Calculated properties

Within r²SCAN+rVV10, Ge-doped monoclinic Hf0.5Zr0.5O2 (P21/c) with 6.25% of cation sites substituted (clamped to the polar phase's (001) plane at +3% biaxial strain, in its own lowest orientation, one quasi-random Hf15Zr15Ge2O64 cell) is found to have a mean Bader net atomic charge on germanium of 2.51 e, a mean Bader net atomic charge on hafnium of 2.72 e, a mean Bader net atomic charge on zirconium of 2.68 e and a mean Bader net atomic charge on oxygen of -1.34 e.

Within r²SCAN+rVV10, tetragonal (P42/nmc) ZrO2 doped with 12.5 cation% Ge clustered on neighboring cation sites (stress-free, Zr28Ge4O64 cell) is found to have a mean Bader net atomic charge on germanium of 2.51 e, a mean Bader net atomic charge on zirconium of 2.70 e and a mean Bader net atomic charge on oxygen of -1.34 e.

Within r²SCAN+rVV10, monoclinic P21/c Hf0.5Zr0.5O2 with 6.25% Ge substitution on the cation sublattice and 1.56% uncompensated vacancies on the O sublattice (stress-free, one quasi-random Hf15Zr15Ge2O63 cell) is found to have a mean Bader net atomic charge on germanium of 1.95 e, a mean Bader net atomic charge on hafnium of 2.72 e, a mean Bader net atomic charge on zirconium of 2.68 e and a mean Bader net atomic charge on oxygen of -1.35 e.

Ge-doped tetragonal ZrO2 (P42/nmc) with 6.25% of the cation sites substituted (clamped to the polar phase's (001) plane at -1% biaxial strain, in its own lowest orientation, one quasi-random Zr30Ge2O64 cell) was studied in r²SCAN+rVV10, where its mean Bader net atomic charge on germanium equals 2.49 e, its mean Bader net atomic charge on zirconium equals 2.69 e and its mean Bader net atomic charge on oxygen equals -1.34 e.

monoclinic (P21/c) ZrO2 with Ge on 3.12% of the cation sites (stress-free, one quasi-random Zr31GeO64 cell) was studied in r²SCAN+rVV10, where its mean Bader net atomic charge on germanium equals 2.51 e, its mean Bader net atomic charge on zirconium equals 2.68 e and its mean Bader net atomic charge on oxygen equals -1.34 e.

Ge-doped monoclinic HfO2 (P21/c) with 18.8% of cation sites substituted (stress-free, one quasi-random Hf26Ge6O64 cell) was studied in r²SCAN+rVV10 (remark: the monoclinic phase is strongly distorted), where its mean Bader net atomic charge on germanium equals 2.52 e, its mean Bader net atomic charge on hafnium equals 2.72 e and its mean Bader net atomic charge on oxygen equals -1.34 e.

Within r²SCAN+rVV10, P42/nmc Hf0.5Zr0.5O2 containing 3.12 cation% Ge and non-compensating O vacancies on 1.56% of the O sublattice (stress-free, one quasi-random Zr16Hf15GeO63 cell) (remark: the tetragonal cell is distorted, and is tetragonal only on average) is found to have a mean Bader net atomic charge on germanium of 1.35 e, a mean Bader net atomic charge on hafnium of 2.73 e, a mean Bader net atomic charge on zirconium of 2.69 e and a mean Bader net atomic charge on oxygen of -1.36 e.

monoclinic P21/c Hf0.5Zr0.5O2 with 6.25% Ge substitution on the cation sublattice and 3.12% uncompensated vacancies on the O sublattice (stress-free, one quasi-random Hf15Zr15Ge2O62 cell) was studied in r²SCAN+rVV10, where its mean Bader net atomic charge on germanium equals 1.37 e, its mean Bader net atomic charge on hafnium equals 2.72 e, its mean Bader net atomic charge on zirconium equals 2.68 e and its mean Bader net atomic charge on oxygen equals -1.35 e.